{"formula": "GaTi3N(1 1 0) slab", "sg": "Pm-3m", "xc": "r²SCAN", "electron work function [eV]": 2.92}
{"formula": "Ga2Os3Hf2(0 0 1) slab", "sg": "I4/mmm", "case": "slab: large", "xc": "learned potential, on a structure that it relaxed and DFT didn't", "adsorption energy of CO predicted by a machine-learned interatomic potential on its own optimized structure, with no DFT optimization [eV]": -0.63}
{"formula": "ZnCs6Sb2Te", "sg": "R-3m", "xc": "r²SCAN+rVV10", "heat of formation [eV atom⁻¹]": -0.78}
{"formula": "Ta4Co2N", "sg": "Fd-3m", "xc": "r²SCAN", "V/N [Å3/atom]": 13.8}
{"formula": "Mo2N", "sg": "P6_3/mmc", "xc": "HSE", "calculated band gap E_g [eV]": 0.00, "lab value": "Mo2N (phase not stated): band gap = 0 eV (a metal, no gap)"}
{"formula": "AgSeO3(0 0 1) slab", "sg": "C2/m", "xc": "r²SCAN+rVV10", "electron work function [eV]": 5.48}
{"formula": "InZnAsTe", "sg": "R3m", "xc": "r²SCAN+rVV10", "shear modulus [GPa]": 26, "Young's modulus E [GPa]": 67}
{"formula": "CoMn2As3(10-10) slab", "sg": "P-3m1", "xc": "r²SCAN", "electron work function [eV]": 4.96}
{"formula": "Ti12Pt2Au4C9", "sg": "C2/m", "xc": "r²SCAN", "shear modulus [GPa]": 98, "Young's modulus E [GPa]": 252}
{"formula": "Sr11GdBi11Cu12MgS36", "sg": "Pm", "case": "(111) surface", "xc": "r²SCAN", "remark": "perhaps lowered by a distortion", "surface energy per unit area [J/m2]": 0.49}
{"formula": "ScSr2O3F", "sg": "P4/nmm", "xc": "r²SCAN", "heat of formation [eV atom⁻¹]": -3.56}
{"formula": "Sc2Pd6B", "sg": "R-3m", "case": "(0001) surface", "xc": "r²SCAN", "surface energy per unit area [J/m2]": 1.45}
{"formula": "SnK5O3(0 1 0) slab", "sg": "C2/m", "xc": "r²SCAN+rVV10", "electron work function [eV]": 1.97}
{"formula": "Y2Mo3N6", "sg": "P63/mcm", "xc": "r²SCAN", "shear modulus [GPa]": 151, "Young's modulus E [GPa]": 376}
{"formula": "Co2Mo3Si3", "sg": "Pm", "xc": "r²SCAN", "shear modulus [GPa]": 135, "Young's modulus E [GPa]": 346}
{"formula": "NiP(7 1 0) slab", "sg": "Cmc2_1", "case": "no spin", "xc": "r²SCAN", "electron work function [eV]": 5.23}
{"formula": "CuS", "sg": "R-3m", "xc": "r²SCAN", "mass per unit volume [g cm⁻³]": 4.55, "ΔE vs. competing phases [meV/atom]": 110, "E_coh per atom [eV atom⁻¹]": 3.60, "DOS at E_F [per eV per atom]": 0.63, "lab value": "CuS (P63/mmc): density = 4.68 g/cm³, cohesive energy = 670.2 kJ/mol, or 3.473 eV per atom (298.15 K, atomisation enthalpy at 298 K)"}
{"formula": "Cu3NiCa6Li2As6(10-11) slab", "sg": "P-62m", "case": "no spin", "xc": "r²SCAN+rVV10", "surface energy per unit area [J/m2]": 1.07}
{"formula": "VScO4(0 1 0) slab", "sg": "Cmcm", "xc": "HSE06, as a correction to r²SCAN+rVV10", "remark": "about 0.7 eV less on a face of like energy", "E_vac − E_VBM (HSE06) [eV]": 9.66, "HSE06 electron affinity of the most stable surface [eV]": 5.03}
{"formula": "NaCaAlGeO5", "sg": "P21", "xc": "r²SCAN", "K_0 [GPa]": 105}
{"formula": "Ti3La2Tl2O10", "sg": "I4/mmm", "xc": "r²SCAN+U+rVV10", "magnetic moment [μB/atom]": 0.00}
{"formula": "Hf2O10P2", "sg": "Cmce", "xc": "r²SCAN", "magnetic moment [μB/atom]": 0.00}
{"formula": "Nb4Na13O17", "sg": "P-1", "xc": "r²SCAN", "shear modulus [GPa]": 51, "Young's modulus E [GPa]": 126}
{"formula": "NiIrSn2", "sg": "Pnnm", "case": "(111) surface, no spin", "xc": "r²SCAN+rVV10", "electron work function [eV]": 4.44}